Simulation summary

Crystal, Space group, System, Theory, Remark, Result
MnCsBr3, "P6_3/mmc, No. 194", "+2% biaxial strain in the (0001) plane, other dimensions held", PBEsol+U, not the ground state, net magnetic moment μ 1.00 Bohr magnetons per atom
Fe5Ru4Si3, Imm2, on the lattice of Fe5Co4Si3, r2SCAN, -, net magnetic moment μ 1.07 Bohr magnetons per atom
Hg2ZrSb, "I-4m2, No. 119", -, HSE06, -, volume 22.2 Å3/atom
BiNiNO, "P4/nmm, No. 129", -, r2SCAN, -, volume 13.5 Å3/atom
Ta2Pt2SSe7, "P3m1, No. 156", -, r2SCAN+D3(BJ), -, ΔH_f -0.68 eV atom⁻¹
FeWV6, "Amm2, No. 38", -0.5% biaxial strain in the (001) plane, HSE06, -, theoretical VBM–CBM gap 0.00 eV
L10 GaMn, -, +2% uniaxial strain along [110], PBEsol, not the ground state, net magnetic moment μ 0.00 Bohr magnetons per atom
In3AuPt2Gd3, "P-62m, No. 189", -, LDA, -, net magnetic moment μ 2.35 Bohr magnetons per atom
AgCuBa2Sb2, "P-6m2, No. 187", -, PBEsol+U, -, theoretical VBM–CBM gap 0.00 eV
Al6MnGe2, "P-62m, No. 189", -, PBEsol, -, C33 130.7 GPa; C44 53.94 GPa; isotropic Poisson ratio (VRH) 0.270; longitudinal sound velocity v_l (polycrystalline) 6.178 km s⁻¹; transverse acoustic velocity v_T in polycrystalline form 3.466 km s⁻¹; elastic Debye temperature θ_D 458.2 K
Ag3Cu3Sn2, R3m, at 3 GPa, PBEsol, -, volume 15.7 Å3/atom
ScIn2BN4, "R3m, No. 160", -, r2SCAN, -, volume 13.0 Å3/atom